| Compound | Space group | System | Method | Remark | Result |
|---|---|---|---|---|---|
| tetragonal ordered Zr₀.₅Ti₀.₅N | #123 | +1.5% uniaxial deformation along [001] | PET-MAD-S 1.6 (machine-learned potential) | - | energy relative to the unstrained cell 3.384 meV/atom; uniaxial stress, positive in tension 6.617 GPa |
| SrCaVO4 | I4mm | -2.4% uniaxial strain along [001], other dimensions held | SevenNet-0 (machine-learned potential) | - | energy relative to the unstrained cell 4.728 meV/atom; uniaxial stress, positive in tension -4.896 GPa |
| rhombohedral CoNi₄Si₁₀ (cobalt nickel silicide) | #166 | +2.4% isotropic strain within the (0001) plane | GFN1-xTB (tight binding) | - | energy relative to the unstrained cell 7.396 meV/atom; mean in-plane stress, positive in tension 3.210 GPa |
| tetragonal Pb₂ZrTiO₆ (lead zirconium titanium oxide) | #99 | +2.4% (001) biaxial strain, out-of-plane dimension fixed | CHGNet 0.3.0 (machine-learned potential) | doubtful: it relaxed to a cell whose proportions differ from the given one's by over 8% | energy relative to the unstrained cell 10.68 meV/atom; mean in-plane stress, positive in tension 4.808 GPa |
| ZrMo2O8 | C2/c | -1.5% biaxial strain in the (010) plane | PET-OMat-S (machine-learned potential) | - | energy relative to the unstrained cell 2.715 meV/atom; mean in-plane stress, positive in tension -2.037 GPa |
| monoclinic Li₂O₄S | - | -2.25% axial strain along [010] at fixed cross-section | DFT-r2SCAN | - | energy relative to the unstrained cell 1.500 meV/atom; uniaxial stress, positive in tension -1.831 GPa |
| monoclinic Ni₃In₂Bi₂ intermetallic | #12 | -2.4% isotropic strain within the (010) plane | MACE-MPA-0 (machine-learned potential) | - | energy relative to the unstrained cell 6.358 meV/atom; mean in-plane stress, positive in tension -2.277 GPa |
| Ge3Si3N8 | C2 | +3% biaxial strain in the (001) plane | MACE-MPA-0 (machine-learned potential) | - | energy relative to the unstrained cell 24.96 meV/atom; mean in-plane stress, positive in tension 11.78 GPa |
| monoclinic MgCdZn₂Te₄ (magnesium cadmium zinc telluride) | #8 | +1.5% isotropic strain within the (001) plane | DFT-PBEsol | - | energy relative to the unstrained cell 2.437 meV/atom; mean in-plane stress, positive in tension 0.895 GPa |
| WMoSe4 | - | sheet, -0.8% biaxial strain in its plane | Stillinger-Weber (force field) | - | energy relative to the unstrained cell 1.875 meV/atom; mean in-plane stress, positive in tension -1.208 N/m |
| trigonal CdSSeZn | #156 | +2% isotropic strain within the (0001) plane | PET-OMat-S (machine-learned potential) | - | energy relative to the unstrained cell 5.563 meV/atom; mean in-plane stress, positive in tension 1.742 GPa |
| monoclinic YScTa₂O₈ (yttrium scandium tantalum oxide) | #3 | +1.6% (001) biaxial strain, out-of-plane dimension fixed | DFT-PBEsol | - | energy relative to the unstrained cell 6.095 meV/atom; mean in-plane stress, positive in tension 5.402 GPa |
| monoclinic FeNiSi₂ (iron nickel silicide) | #4 | -3% isotropic strain within the (001) plane | MACE-MPA-0 (machine-learned potential) | - | energy relative to the unstrained cell 28.15 meV/atom; mean in-plane stress, positive in tension -14.93 GPa |
| tetragonal HfTiZr₂O₈ (hafnium titanium zirconium oxide) | #111 | -3% uniaxial deformation along [001] | optB88-vdW | - | energy relative to the unstrained cell 10.76 meV/atom; uniaxial stress, positive in tension -10.39 GPa |
| Ge3Si11 | R3m | -0.5% uniaxial strain along [0001] | SevenNet-l3i5 (machine-learned potential) | - | energy relative to the unstrained cell 0.204 meV/atom; uniaxial stress, positive in tension -0.627 GPa |
| cubic SeZn | - | -2% uniaxial deformation along [111] | DFT-PBEsol | - | energy relative to the unstrained cell 2.971 meV/atom; uniaxial stress, positive in tension -1.974 GPa |
| Cr4GaAlC2 | P-6m2 | -1% biaxial strain in the (0001) plane | PET-MAD-S 1.6 (machine-learned potential) | - | energy relative to the unstrained cell 3.068 meV/atom; mean in-plane stress, positive in tension -4.477 GPa |
| tetragonal GeHg₂Se₄ | #82 | +1% isotropic strain within the (100) plane | DFT-r2SCAN | - | energy relative to the unstrained cell 0.573 meV/atom; mean in-plane stress, positive in tension 0.379 GPa |
| hexagonal SrAuAs (strontium gold arsenide) | #194 | -3% isotropic strain within the (10-10) plane | PET-OMat-S (machine-learned potential) | - | energy relative to the unstrained cell 14.39 meV/atom; mean in-plane stress, positive in tension -3.131 GPa |
| C | - | sheet, -1.2% biaxial strain in its plane | SCC-DFTB+LJ (tight binding) | - | energy relative to the unstrained cell 13.60 meV/atom; mean in-plane stress, positive in tension -7.026 N/m |
| orthorhombic Al₄GeS₁₀Si | #31 | +1.6% (001) biaxial strain, out-of-plane dimension fixed | DFT-PBE | - | energy relative to the unstrained cell 3.695 meV/atom; mean in-plane stress, positive in tension 1.925 GPa |
| trigonal CdMn₂Te₃ (cadmium manganese telluride) | #156 | +1% uniaxial deformation along [0001] | MACE-MPA-0 (machine-learned potential) | - | energy relative to the unstrained cell 0.284 meV/atom; uniaxial stress, positive in tension 0.362 GPa |
| trigonal Ge₂Ni₅Ru₃Si₂ | #156 | +1.6% (0001) biaxial strain, out-of-plane dimension fixed | MACE-MPA-0 (machine-learned potential) | - | energy relative to the unstrained cell 10.01 meV/atom; mean in-plane stress, positive in tension 7.804 GPa |
| SiGe | P3m1 | -1.5% uniaxial strain along [1-100] | DFT-PBE | - | energy relative to the unstrained cell 2.244 meV/atom; uniaxial stress, positive in tension -2.162 GPa |
| tetragonal NbO₂ (niobium oxide) | #141 | +1% uniaxial deformation along [110] | PET-MAD-S 1.6 (machine-learned potential) | - | energy relative to the unstrained cell 0.819 meV/atom; uniaxial stress, positive in tension 2.203 GPa |
| B4 MgO | - | +3% isotropic strain within the (11-20) plane | rigid-ion Morse (force field) | - | energy relative to the unstrained cell 8.504 meV/atom; mean in-plane stress, positive in tension 4.082 GPa |
| delta-MoN | P63mc | +0.75% biaxial strain in the (0001) plane | SevenNet-l3i5 (machine-learned potential) | - | energy relative to the unstrained cell 1.472 meV/atom; mean in-plane stress, positive in tension 3.029 GPa |
| zinc blende InP | #216 | +1.6% uniaxial deformation along [001] | Vashishta (force field) | - | energy relative to the unstrained cell 1.245 meV/atom; uniaxial stress, positive in tension 1.003 GPa |
| hexagonal CaMg₉Co₂ intermetallic | #191 | -1.6% uniaxial deformation along [1-100] | CHGNet 0.3.0 (machine-learned potential) | - | energy relative to the unstrained cell 0.550 meV/atom; uniaxial stress, positive in tension -0.472 GPa |
| WZ AsIn | - | -1% uniaxial deformation along [1-100] | PET-OMAD-S (machine-learned potential) | - | energy relative to the unstrained cell 0.590 meV/atom; uniaxial stress, positive in tension -0.656 GPa |
| monoclinic NbW₆MoPt₄ intermetallic | #6 | -1% isotropic strain within the (010) plane | SevenNet-l3i5 (machine-learned potential) | - | energy relative to the unstrained cell 3.832 meV/atom; mean in-plane stress, positive in tension -3.932 GPa |
| triclinic H₂MgMoO₅ | #2 | +2% axial strain along [001] at fixed cross-section | DFT-PBE | - | energy relative to the unstrained cell 1.102 meV/atom; uniaxial stress, positive in tension 1.825 GPa |